Simulation summary

With RPBE-D3//r2SCAN+rVV10, we obtain for TaF5/Si(100)-(2×1)-Cl (one Cl bonded to each dimer atom) (coverage 0.85 per nm², reacted: TaF5Cl (with Cl from the surface, on Si)) (remark: not checked against measurements; counts from the monomer, though the vapour can be largely dimers; other products may be lower) an adsorption energy with surface reaction, referenced to the gas-phase molecule (exothermic negative) of -0.04 eV.
With r2SCAN+rVV10, we obtain for ZnEt2 adsorbed on bare GaP(110) (coverage 0.80 per nm², reacted: split into ZnC2H5 (on P) and C2H5 (on Ga), 1 Zn-C bond opened) (remark: this method missed its lab check; other products may be lower) an adsorption energy with surface reaction, referenced to the gas-phase molecule (exothermic negative) of -1.80 eV.